{"compound": "L21 InNi₂U(110)", "system": "4.5 Å film", "method": "DFT (r2SCAN)", "density of states within about 0.2 eV of the Fermi energy [states/eV per atom]": 1.038, "spin polarization near E_F [%]": 72.94, "largest local magnetic moment (spin contribution) [Bohr magnetons]": 2.409}
{"compound": "Pt₄TiS₄Se₆", "space_group": "P3m1, No. 156", "system": "neutral platinum on the selenium site (site 3 of 6), 45-atom cell", "method": "SCAN+rVV10", "density of states within about 0.4 eV of the Fermi energy [states/eV per atom]": 0.177}